Simulation summary

p(2×1)-O/Mo(110) (0.5 ML, threefold hollow), reacted GaEt3 (split into C4H10Ga (on O) and C2H5 (on Mo)), areal coverage of 0.89 per square nanometer / r2SCAN on r2SCAN+rVV10 geometries (remark: other products may be lower) / work function with the adsorbate 4.18 eV
bare (010) surface of NiSi (space group Pnma, b < a and b < c), intact adsorbed B2H6, areal coverage of 0.89 per square nanometer / r2SCAN on r2SCAN+rVV10 geometries (remark: the thin slab distorts; the surface is metastable, as it has a lower form; at best metastable, as a reacted form is lower; a bond of the surface opens) / work function with the adsorbate 4.60 eV
clean Ru(0001), intact adsorbed WCl5, areal coverage of 0.99 per square nanometer / r2SCAN on r2SCAN+rVV10 geometries (remark: at best metastable, as a reacted form is lower) / work function with the adsorbate 5.51 eV
bare RuAl(110) surface, intact adsorbed (2,4-dimethylpentadienyl)(ethylcyclopentadienyl)ruthenium, areal coverage of 1.00 per square nanometer / r2SCAN on r2SCAN+rVV10 geometries (remark: partly dissociated, with a bond stretched by over 18%) / work function with the adsorbate 3.41 eV
clean Ir(111), intact adsorbed EtOH, areal coverage of 0.98 per square nanometer / r2SCAN on r2SCAN+rVV10 geometries / work function with the adsorbate 4.58 eV
bare C54-TiSi2(001), intact adsorbed HCl, coverage 0.64 per nm² / r2SCAN on r2SCAN+rVV10 geometries (remark: the thin slab distorts; the surface is metastable, as it has a lower form; at best metastable, as a reacted form is lower) / work function with the adsorbate 3.54 eV
TiN(111), with a full layer of O in the places of the next N, and H on one O in three, reacted 1,3-dimethylimidazol-2-ylidene (turned into C5H9N2 (with H from the slab, with no bond to the surface)), coverage 1.08 per nm² / r2SCAN on r2SCAN+rVV10 geometries (remark: an idealized termination; other products may be lower) / work function with the adsorbate 1.60 eV
bare NiAl(110) surface, intact adsorbed MeSH, areal coverage of 1.08 per square nanometer / r2SCAN on r2SCAN+rVV10 geometries / work function with the adsorbate 3.91 eV
clean W(110), intact adsorbed MoO2Cl2, areal coverage of 0.88 per square nanometer / r2SCAN on r2SCAN+rVV10 geometries (remark: partly dissociated, with a bond stretched by over 18%; at best metastable, as a reacted form is lower) / work function with the adsorbate 5.13 eV
clean Rh(111), reacted SiI4 (split into ISi (on Rh) and 3 × I (on Rh)), areal coverage of 1.01 per square nanometer / r2SCAN on r2SCAN+rVV10 geometries (remark: other products may be lower) / work function with the adsorbate 4.58 eV